First-principles data

Within r²SCAN with half a core hole, a hydroxyl's O at interstitial H (charge +1) in amorphous phase of In-Ga-Zn-O with 2:1:1 cation stoichiometry (remark: such values missed their lab check; a learned potential made the glass; some sites aren't minima in HSE06; some sites include a lasting rearrangement of the glass) is found to have a centroid of the O K-edge absorption (over 528 to 548 eV, with 1 eV broadening, calibrated to ZnO's measured peak, highest of 16 sites) of 540.95 eV, a scatter (1σ) of the centroid of the O K-edge absorption (over 16 sites) of 0.37 eV, a shift of the onset of the O K-edge absorption (relative to the same atom without the defect, mean over 16 sites) of 2.06 eV, a shift of the onset of the O K-edge absorption (relative to the same atom without the defect, lowest of 16 sites) of 1.53 eV, a shift of the onset of the O K-edge absorption (relative to the same atom without the defect, highest of 16 sites) of 2.71 eV and a scatter (1σ) of the shift of the onset of the O K-edge absorption (over 16 sites) of 0.35 eV.
Within r²SCAN with half a core hole, the O atom (of those within 4 Å) whose 1s level changes most at an O vacancy (charge +2) in amorphous InGaZnO₄ quenched at 270 K/ps (remark: such values missed their lab check; a learned potential made the glass; some sites aren't minima in HSE06; some sites include a lasting rearrangement of the glass) is found to have a centroid of the O K-edge absorption (over 528 to 548 eV, with 1 eV broadening, calibrated to ZnO's measured peak, mean over 16 sites) of 538.83 eV, a centroid of the O K-edge absorption (over 528 to 548 eV, with 1 eV broadening, calibrated to ZnO's measured peak, lowest of 16 sites) of 538.43 eV, a centroid of the O K-edge absorption (over 528 to 548 eV, with 1 eV broadening, calibrated to ZnO's measured peak, highest of 16 sites) of 539.33 eV, a scatter (1σ) of the centroid of the O K-edge absorption (over 16 sites) of 0.26 eV, a centroid of the O K-edge absorption (over 528 to 548 eV, with 1 eV broadening, calibrated to ZnO's measured peak, mean over the 3 sites where it's bonded to 1 In and 2 Ga) of 538.89 eV and a centroid of the O K-edge absorption (over 528 to 548 eV, with 1 eV broadening, calibrated to ZnO's measured peak, mean over the 4 sites where it's bonded to 1 In, 1 Ga and 2 Zn) of 538.76 eV.